Calculated properties

PET-OMat-S (machine-learned potential) run on Ni₆Au₂Sn₉Pb₃ (#6) finished: formation energy per atom = -0.1 eV/atom
LDA run on ordered TlTa₀.₅Nb₀.₅OBr₄ (#1) (remark: doubtful: it includes the strain energy of another functional's geometry) finished: formation energy per atom = -1.6 eV/atom